DFT results

Calculations on CaPd6Bi (Amm2, orthorhombic) with SevenNet-l3i5 (machine-learned potential) yield a G_Hill of 37.95 GPa, an E_Hill of 102.9 GPa, a maximum zone-centre vibrational frequency of the computational cell of 207.3 1/cm, a relative energy vs. P4/mmm ordering of 6.143 meV/atom, a Poisson's ratio from the Hill-averaged bulk and shear moduli of 0.355 and a longitudinal acoustic velocity (polycrystalline average) of 4.023 km/s.

Calculations on Co5CuGa4 (P4/mmm, tetragonal) with PET-OMat-S (machine-learned potential) yield a G_Hill of 70.51 GPa, an E_Hill of 186.1 GPa, a single-crystal elastic constant C11 of 215.4 GPa, a single-crystal elastic constant C12 of 155.7 GPa, a single-crystal elastic constant C13 of 142.9 GPa and a single-crystal elastic constant C33 of 234.3 GPa.

Calculations on Fe2CoPtNi2 (P4mm, tetragonal) with PET-OMat-S (machine-learned potential) yield a G_Hill of 70.50 GPa, an E_Hill of 186.3 GPa, a single-crystal elastic constant C11 of 307.2 GPa, a single-crystal elastic constant C12 of 75.78 GPa, a single-crystal elastic constant C13 of 144.4 GPa and a single-crystal elastic constant C33 of 218.8 GPa.

With PET-OMat-S (machine-learned potential), we obtain for YbVO4 (I41/amd) a G_Hill of 50.15 GPa, an E_Hill of 134.0 GPa, a single-crystal elastic constant C11 of 238.9 GPa, a single-crystal elastic constant C12 of 56.51 GPa, a single-crystal elastic constant C13 of 87.61 GPa and a single-crystal elastic constant C33 of 295.9 GPa.